Calculated properties

wurtzite aluminium nitride, Hf–vacancy complex (Hf_Al–V_N), charge 0, spin 1, about Cs symmetry, nucleus: Al with 3 N at 1.90 to 1.92 Å, 2.92 Å from the atom with the most spin, mean of 2 alike / r2SCAN on HSE06 geometries (remark: the isotropic part lacks core polarization) / ²⁷Al Fermi contact coupling A_iso 100 MHz / b(²⁷Al) = (A∥ − A_iso)/2 8.64 MHz
alpha-aluminum(III) oxide (R-3c, No. 167), Hf–vacancy complex (Hf_Al–V_O), charge -2, spin 1/2, about C1 symmetry, nucleus: Al with 6 O at 1.79 to 2.00 Å, 3.0 Å from the atom with the most spin / DD-PBE0 on HSE06 geometries (remark: the isotropic part lacks core polarization) / ²⁷Al Fermi contact coupling A_iso 24.7 MHz / b(²⁷Al) = (A∥ − A_iso)/2 0.88 MHz